Calculated properties

## NiZrP metallic glass (atomic ratio Ni:Zr:P = 48:27:25)
r²SCAN results
remark: a learned potential made the glass; this method failed its lab check
total thermal conductivity (100 K): 1.52 W/(m K)
total thermal conductivity (150 K): 2.12 W/(m K)
total thermal conductivity (200 K): 2.66 W/(m K)
total thermal conductivity (250 K): 3.18 W/(m K)
total thermal conductivity (400 K): 4.73 W/(m K)
total thermal conductivity (500 K): 5.78 W/(m K)